First-principles data

Formula, System, Theory, Remark, Result
bare α-Al2O3(0001), "Cl atom (bonded to Al of the surface) of reacted SiHCl3 (split into Cl2HSi (on Al and O) and Cl (on Al)), coverage 0.73 per nm²", HSE06 ΔSCF on r2SCAN+rVV10 geometries, not checked against measurements; other products may be lower, core-level Cl 2p3/2 binding-energy shift (relative to Cl bonded to Si in gaseous SiHCl3) -3.09 eV
low-cristobalite SiO2(101) with surface Si–CH3 species at an areal density of 4.9 nm⁻², "Cl atom (bonded to Al; one of 3 alike) of intact adsorbed AlCl3, at a coverage of 0.61/nm²", HSE06 ΔSCF on r2SCAN+rVV10 geometries, not checked against measurements, core-level Cl 2p3/2 binding-energy shift (relative to Cl bonded to Al in gaseous AlCl3) -2.50 eV
uncovered (111) face of copper, "Cl atom (bonded to 3 Cu of the surface; one of 2 alike) of reacted GeCl2 (split into Ge (on Cu) and 2 × Cl (on Cu)), at a coverage of 1.14/nm²", PBEsol ΔSCF on r2SCAN+rVV10 geometries, not checked against measurements; other products may be lower, "core-level Cl 2p3/2 binding-energy shift (relative to Cl bonded to Ge in gaseous GeCl2, after adding the adsorbate-free surface's work function) -2.40 eV"
uncovered (111) face of iridium, "Cl atom (in ClMoO2; bonded to Mo) of the adsorbed product of the step MoO2Cl2 → MoO2Cl* + Cl*, at a coverage of 0.98/nm²", PBEsol ΔSCF on r2SCAN+rVV10 geometries, not checked against measurements; the product may have lower forms, "core-level Cl 2p3/2 binding-energy shift (relative to Cl bonded to Mo in gaseous MoO2Cl2, after adding the adsorbate-free surface's work function) -2.44 eV"
amorphous HfO2 with a surface OH density of 6.7 nm⁻², "Cl atom (bonded to Hf; accepting an H bond from O; one of 3 alike) of intact adsorbed HfCl4, at a coverage of 0.84/nm²", r2SCAN ΔSCF on r2SCAN+rVV10 geometries, "not checked against measurements; one small patch, and a learned potential made the glass", core-level Cl 2p3/2 binding-energy shift (relative to Cl bonded to Hf in gaseous HfCl4) -3.06 eV; initial-state part of the Cl 2p3/2 shift (relative to Cl bonded to Hf in gaseous HfCl4) -2.02 eV; final-state (screening) part of the Cl 2p3/2 shift (relative to Cl bonded to Hf in gaseous HfCl4) -1.04 eV
"Si(100)-(2×1) with every dimer capped by one OH and one H, the OH groups aligned on one side of the row", "Cl atom (bonded to Hf; one of 4 alike) of intact adsorbed HfCl4, at a coverage of 0.85/nm²", PBEsol ΔSCF on r2SCAN+rVV10 geometries, not checked against measurements, core-level Cl 2p3/2 binding-energy shift (relative to Cl bonded to Hf in gaseous HfCl4) -3.16 eV
"Ru(0001), with a full layer of H in fcc hollows", "Cl atom (in ClF; bonded to F, and to Ru of the surface) of reacted ClF3 (split into ClF2 (on Ru) and F (on Ru)), coverage 0.99 per nm²", r2SCAN ΔSCF on r2SCAN+rVV10 geometries, not checked against measurements; other products may be lower, "core-level Cl 2p3/2 binding-energy shift (relative to Cl bonded to 3 F in gaseous ClF3, after adding the adsorbate-free surface's work function) -8.54 eV; initial-state part of the Cl 2p3/2 shift (relative to Cl bonded to 3 F in gaseous ClF3, after adding the adsorbate-free surface's work function) -4.18 eV; final-state (screening) part of the Cl 2p3/2 shift (relative to Cl bonded to 3 F in gaseous ClF3, after adding the adsorbate-free surface's work function) -4.36 eV"
"AlN(10-10) fully covered with Al-NH2 and N-H groups (one NH2 per top Al, one H per top N)", "Cl atom (in CH3AlCl; bonded to Al; accepting 3 H bonds from N) of the adsorbed product of the step N-H* + AlMe2Cl → N-AlMeCl* + CH4, at a coverage of 1.08/nm²", r2SCAN ΔSCF on r2SCAN+rVV10 geometries, not checked against measurements; the product may have lower forms, core-level Cl 2p3/2 binding-energy shift (relative to Cl bonded to Al in gaseous AlMe2Cl) -2.08 eV; initial-state part of the Cl 2p3/2 shift (relative to Cl bonded to Al in gaseous AlMe2Cl) -0.77 eV; final-state (screening) part of the Cl 2p3/2 shift (relative to Cl bonded to Al in gaseous AlMe2Cl) -1.31 eV
β-Si3N4(0001) termination carrying 6.0 NH2 + 6.0 NH per nm², "Cl atom (in Cl2H2HfN; bonded to Hf; accepting an H bond from N; one of 2 alike) of the adsorbed product of the step N-HfCl3* + NH3 → N-HfCl2(NH2)* + HCl (earlier: HfCl4 binds at N-H and loses Cl as HCl), at a coverage of 0.67/nm²", r2SCAN ΔSCF on r2SCAN+rVV10 geometries, not checked against measurements; the product may have lower forms, core-level Cl 2p3/2 binding-energy shift (relative to Cl bonded to Hf in gaseous HfCl4) -4.57 eV; initial-state part of the Cl 2p3/2 shift (relative to Cl bonded to Hf in gaseous HfCl4) -3.56 eV; final-state (screening) part of the Cl 2p3/2 shift (relative to Cl bonded to Hf in gaseous HfCl4) -1.01 eV
amorphous InGaZnO4 with a surface OH density of 6.9 nm⁻², "Cl atom (in Cl5Si2; bonded to Si; one of 5 alike) of the adsorbed product of the step O-H* + Si2Cl6 → O-Si(SiCl3)Cl2* + HCl (SiCl3 = trichlorosilyl), at a coverage of 0.86/nm²", r2SCAN ΔSCF on r2SCAN+rVV10 geometries, "not checked against measurements; one small patch, and a learned potential made the glass; the surface is metastable, as it has a lower form; the product may have lower forms", core-level Cl 2p3/2 binding-energy shift (relative to Cl bonded to Si in gaseous Si2Cl6) -1.35 eV; initial-state part of the Cl 2p3/2 shift (relative to Cl bonded to Si in gaseous Si2Cl6) -0.46 eV; final-state (screening) part of the Cl 2p3/2 shift (relative to Cl bonded to Si in gaseous Si2Cl6) -0.89 eV
clean (001)-oriented C54 TiSi2 surface, "Cl atom (in Cl2HSi; bonded to Si, and to Ti of the surface; one of 2 alike) of reacted SiHCl3 (split into Cl2HSi (on Si and Ti) and Cl (on Ti)), at a coverage of 0.64/nm²", PBEsol ΔSCF on r2SCAN+rVV10 geometries, "not checked against measurements; the thin slab distorts; the surface is metastable, as it has a lower form; other products may be lower", "core-level Cl 2p3/2 binding-energy shift (relative to Cl bonded to Si in gaseous SiHCl3, after adding the adsorbate-free surface's work function) -2.59 eV"
uncovered (111) face of rhodium, "Cl atom (bonded to 3 Rh of the surface) of reacted SiMeCl3 (split into CH3Cl2Si (on Rh) and Cl (on Rh)), at a coverage of 1.01/nm²", RPBE ΔSCF on r2SCAN+rVV10 geometries, not checked against measurements; other products may be lower, "core-level Cl 2p3/2 binding-energy shift (relative to Cl bonded to Si in gaseous SiMeCl3, after adding the adsorbate-free surface's work function) -2.49 eV"
bare Mo(110), "Cl atom (bonded to Hf, and to 3 Mo of the surface; one of 2 alike) of intact adsorbed HfCp2Cl2, coverage 0.89 per nm²", r2SCAN ΔSCF on r2SCAN+rVV10 geometries, "not checked against measurements; at best metastable, as a reacted form is lower", "core-level Cl 2p3/2 binding-energy shift (relative to Cl bonded to Hf in gaseous HfCp2Cl2, after adding the adsorbate-free surface's work function) 0.33 eV; initial-state part of the Cl 2p3/2 shift (relative to Cl bonded to Hf in gaseous HfCp2Cl2, after adding the adsorbate-free surface's work function) 2.95 eV; final-state (screening) part of the Cl 2p3/2 shift (relative to Cl bonded to Hf in gaseous HfCp2Cl2, after adding the adsorbate-free surface's work function) -2.62 eV"
uncovered (110) face of tungsten, "Cl atom (bonded to 3 W of the surface; one of 2 alike) of reacted MoOCl4 (split into Cl2Mo (on W), O (on W) and 2 × Cl (on W)), at a coverage of 0.88/nm²", r2SCAN ΔSCF on r2SCAN+rVV10 geometries, not checked against measurements; other products may be lower, "core-level Cl 2p3/2 binding-energy shift (relative to Cl bonded to Mo in gaseous MoOCl4, after adding the adsorbate-free surface's work function) -1.43 eV; initial-state part of the Cl 2p3/2 shift (relative to Cl bonded to Mo in gaseous MoOCl4, after adding the adsorbate-free surface's work function) 0.96 eV; final-state (screening) part of the Cl 2p3/2 shift (relative to Cl bonded to Mo in gaseous MoOCl4, after adding the adsorbate-free surface's work function) -2.39 eV"
"hydroxylated monoclinic ZrO2(-111), with 4.5 bridging OH per nm²", "Cl atom (bonded to Zr of the surface) of reacted Cl2 (split into Cl (on Zr) and ClHO (with OH from the slab, on Zr)), coverage 0.75 per nm²", HSE06 ΔSCF on r2SCAN+rVV10 geometries, not checked against measurements; other products may be lower, core-level Cl 2p3/2 binding-energy shift (relative to Cl bonded to Cl in gaseous Cl2) -5.31 eV
pristine RuAl (110) facet, "Cl atom (bonded to Al and 2 Ru of the surface) of reacted SiHCl3 (split into Cl2Si (on Ru), H (on Ru) and Cl (on Al and Ru)), at a coverage of 1.00/nm²", RPBE ΔSCF on r2SCAN+rVV10 geometries, not checked against measurements; other products may be lower, "core-level Cl 2p3/2 binding-energy shift (relative to Cl bonded to Si in gaseous SiHCl3, after adding the adsorbate-free surface's work function) -3.04 eV"
"bare NiSi(010), in the setting Pnma, whose b is the shortest axis", "Cl atom (in Cl4Mo; bonded to Mo, and to Si of the surface; one of 2 alike) of reacted MoCl5 (split into Cl4Mo (on Ni and Si) and Cl (on Si)), coverage 0.89 per nm²", PBEsol ΔSCF on r2SCAN+rVV10 geometries, "not checked against measurements; the thin slab distorts; the surface is metastable, as it has a lower form; other products may be lower", "core-level Cl 2p3/2 binding-energy shift (relative to Cl bonded to H in gaseous HCl, after adding the adsorbate-free surface's work function) -3.63 eV"
pristine p(2×2)-reconstructed Ge(100) with buckled dimers, "Cl atom (bonded to Ge of the surface) of reacted HCl (split into Cl (on Ge) and H (on Ge)), at a coverage of 0.78/nm²", r2SCAN ΔSCF on r2SCAN+rVV10 geometries, not checked against measurements; other products may be lower, core-level Cl 2p3/2 binding-energy shift (relative to Cl bonded to H in gaseous HCl) -4.30 eV; initial-state part of the Cl 2p3/2 shift (relative to Cl bonded to H in gaseous HCl) -0.81 eV; final-state (screening) part of the Cl 2p3/2 shift (relative to Cl bonded to H in gaseous HCl) -3.49 eV